GGA-PBEsol predicts that TcScCaH6 in F-43m has a rise of pressure for each kelvin at fixed volume and 300 K by PBEsol of 5.71 MPa/K. GGA-PBEsol predicts that Pd2CuZn in Fm-3m has a phonon-limited resistivity at 300 K along the best direction, with spin-orbit coupling of 2.67 μΩ cm, a ratio of the highest to the lowest resistivity by direction, with spin-orbit coupling of 1, a phonon-limited resistivity at 77 K by Ziman's formula, with spin-orbit coupling of 0.47 μΩ cm, a rise of the phonon-limited resistivity with temperature at 300 K, with spin-orbit coupling of 0.355 % per K, a Drude lifetime of the electrons at 300 K, with spin-orbit coupling of 55.6 fs and a plasma energy in PBEsol, with spin-orbit coupling of 5.74 eV. GGA-PBEsol gives AlPdMgSc in F-43m a volume of 16.7 Å³ per atom. r²SCAN gives Pd2YSi in Pnma a formation energy of -1.00 eV per atom. anisotropic Eliashberg theory in r2SCAN predicts that Be2CuCo in I4/mmm has a superconducting temperature by anisotropic Eliashberg theory in r2SCAN of 0.0 K. GGA-PBEsol predicts that Na2SO4·H2O in P1 has a largest longitudinal piezoelectric stress coefficient of 0.25 C/m², a largest longitudinal piezoelectric strain coefficient of 10.7 pC/N, a largest longitudinal piezoelectric voltage coefficient of 227.2 mV m/N, a largest piezoelectric shear coefficient of 23.2 pC/N, a hydrostatic piezoelectric coefficient of 2.6 pC/N and a largest coupling of a longitudinal thickness vibration of 3.9 %. G0W0 from r2SCAN (with r2SCAN's spin-orbit coupling added) gives RbSnAs in P63mc a calculated least direct gap by G0W0 with spin-orbit coupling of 1.12 eV and a calculated excess of the least direct gap over the band gap by G0W0 with spin-orbit coupling of 0.00 eV. r2SCAN+rVV10 predicts that NbTaO4Br2 in P21/m has a volume of 17.1 Å³ per atom.